Computed values

Calculations on As on the P site (AsP) in BaMn2P2 (#139) (sublattice concentration 1/10) with DFT-PBEsol yield a density of states within about 0.4 eV of the Fermi energy of 0.713 states/eV per atom, a spin polarization near the Fermi level of -33.61 %, a net magnetic moment of the simulation cell (spin only) of 13.8 μ_B and a largest local spin magnetic moment μ_spin of 1.404 μ_B. Calculations on Si5C (#44) with DFT (LDA) yield a density of states within about 0.4 eV of the Fermi energy of 0.083 states/eV per atom. With DFT-PBEsol, we obtain for a neutral C interstitial defect (C_{i}) in PtCuAl4 (#166) (cell size N_atoms = 24) a density of states within about 0.4 eV of the Fermi energy of 0.316 states/eV per atom. With DFT (LDA), we obtain for Cu (#225) (remark: doubtful) a density of states within about 0.4 eV of the Fermi energy of 0.288 states/eV per atom. With DFT-PBEsol, we obtain for Se on the Te site (SeTe) in Sc6NiTe2 (#157) (sublattice concentration 1/6) a density of states within about 0.4 eV of the Fermi energy of 1.099 states/eV per atom. With DFT-PBEsol, we obtain for Sc on the Ca site (ScCa) in CaHgGeSb2 (#187) (sublattice concentration 1/6) a density of states within about 0.4 eV of the Fermi energy of 0.462 states/eV per atom. Calculations on Ge on the Al site (GeAl) in MnInAl (#69) (25% Ge-doped) with DFT-PBEsol yield a density of states within about 0.4 eV of the Fermi energy of 0.646 states/eV per atom, a spin polarization near the Fermi level of -5.05 %, a net magnetic moment of the simulation cell (spin only) of 6.582 μ_B and a largest local spin magnetic moment μ_spin of 1.843 μ_B. With DFT (LDA), we obtain for P on the As site (PAs) in rock-salt YAs (sublattice concentration 1/16) a density of states within about 0.4 eV of the Fermi energy of 0.115 states/eV per atom.